Task: estimate the HSE06 hybrid DFT result for the (010) surface of Y3Ni2Si2 (Immm) (10.1 Å film).
Answer: computed band gap 0.0 eV

Q: What does TASK give for MgLi2SiS4 (I-42m)?
A: The computed band gap is 4.7 eV.

Q: What does MS0 give for the (110) surface of MgTiTa (P4/nmm) (9.2 Å film)?
A: The computed band gap is 0.0 eV.

Task: estimate the HISS+SOC result for TiRhCuSn (F-43m).
Answer: computed band gap 0.2 eV

Task: estimate the BLYP result for the (101) surface of MnRh2Al3 (P4/mmm) (11.2 Å film).
Answer: computed band gap 0.0 eV

Q: What does TPSS give for CsRb3OBr2 (Immm)?
A: The computed band gap is 0.7 eV.

Q: What does HSE06 hybrid DFT give for Sc2SbTe (R-3m)?
A: The computed band gap is 0.0 eV.

Task: estimate the HSE06 hybrid DFT result for the (100) surface of CoPtPdNi (I-4m2) (5.6 Å thick).
Answer: computed band gap 0.0 eV

Q: What does HSE06 hybrid DFT give for AgCu6 (R-3)?
A: The computed band gap is 0.0 eV.

Q: What does vdW-DF2 give for Ti2RhSi2 (C2/m)?
A: The computed band gap is 0.0 eV.

Q: What does HSE06 hybrid DFT give for the (100) surface of LaMnFeSi2 (I-4m2) (4.0 Å film)?
A: The computed band gap is 0.0 eV.

Q: What does HISS give for a (100) film of Ru2Co3 (about 11 Å thick ({211} on the underlying cubic axes), with Fe for the outermost Ru)?
A: The computed band gap is 0.0 eV.